compound  symmetry  case  functional  remark  cell spin magnetic moment [μB]  largest on-site spin moment [μB]
KCuNb₂O₆  R32, rhombohedral  neutral potassium-site vacancy, 40-atom supercell  DFT-PBE  doubtful: the moment doesn't fit the electron count, so bands are partly filled on this k-mesh  0.517  0.182